Computed values

DFT-r2SCAN predicts that MnFeIr (I4mm) has a cell volume per atom of 14 Å³ per atom.